## rhombohedral cadmium zinc telluride (CdZn3Te4) in R3m, (11-20) facet, 8.7 Å slab
DFT-PBEsol results
calculated electronic band gap: 1.71 eV

## SrReO3 in C2/m
DFT-HSE06 results
remark: doubtful: it includes the strain energy of another functional's geometry
formation enthalpy: -2.16 eV atom⁻¹

## tetragonal cesium rhodium oxide (Cs4RhO4) in I4/m
SCAN+rVV10 results
remark: not the ground state
hole conductivity effective mass (directional harmonic mean): 4.079 m_e
maximum site-projected spin moment: 1.635 Bohr magnetons

## rhombohedral Ba2SrTeO6 in R-3
DFT-PBEsol results
calculated largest energy gap near the Fermi level: 3.457 eV
calculated E_LUMO − E_HOMO: 3.457 eV

## orthorhombic Fe2Co intermetallic in Fmmm, (0 0 1) facet, 11.9 Å slab
DFT (LDA) results
work function φ: 4.57 eV

## roquesite (CuInS2), iron dopant on an indium site (Fe_In), substituted fraction x = 1/8
DFT-r2SCAN results
lattice parameter along the a axis: 5.496 Å
unit-cell parameter c: 11.03 Å
average of the 4 shortest interatomic distances from the doping site: 2.314 Å
per-atom volume change ΔV/V_0: -1.819 %

## Pd5PtB4 in C2
BLYP results
remark: doubtful: it includes the strain energy of another functional's geometry
alloy formation enthalpy from the R-3c parent compounds Pt3B2 and Pd3B2: -20.71 meV per atom

## tetragonal yttrium lutetium copper oxide (YLuCu4O8) in I-4
SevenNet-l3i5 (machine-learned potential) results
B_0: 164 GPa

## orthorhombic hafnium nitride (Hf2N) in Pnnm, (0 0 1) facet, 6.4 Å slab
DFT-r2SCAN results
E_surf: 2.53 J m-2

## monoclinic EuAg4In8 intermetallic in C2/m
HSEsol results
electronic density of states near the Fermi level (within about 0.4 eV): 0.282 states/eV per atom
spin polarization near E_F: 0.41 %
maximum site-projected spin moment: 7.013 Bohr magnetons

## orthorhombic MoSTe in Pnma
HSE06+D3(BJ) results
calculated largest energy gap near the Fermi level: 1.076 eV
calculated E_LUMO − E_HOMO: 1.076 eV

## orthorhombic chromium carbide (Cr3C2) in Cmcm
DFT-PBEsol results
formation enthalpy: -0.17 eV atom⁻¹
experiment: Cr3C2 (orthorhombic, Pnma): formation enthalpy = -87.8 kJ/mol (298 K)